Si₂H₆* → SiH₃SiH₂* + H* over Si-terminated tetragonal MoSi₂(112) in the presence of 1.8 C₆H₆ per nm² (surface cell area 1.65 nm²) was studied in r2SCAN+rVV10//rev-vdW-DF2 (remark: the same calculation in rev-vdW-DF2 missed its lab check on clean surfaces' barriers; an adsorbed state may be short-lived; DFT didn't follow the whole path), where its reverse activation energy relative to the separately adsorbed products equals 1.19 eV.
Within r2SCAN+rVV10, Ge(100)-(2×1):H (one H on each dimer atom) with 3.1 H per nm² replaced by Cl (1.28 nm² surface cell) is found to have a no. of broken back bonds (whole cell) of 0.